Computed values

K5NaO2Po (P4/mmm) by optB88-vdW → volume 32 Å³ per atom
Au2Ga2Se3Te (C2) by rev-vdW-DF2 (remark: without LO-TO splitting) → highest-frequency Γ mode without LO–TO splitting 237 cm-1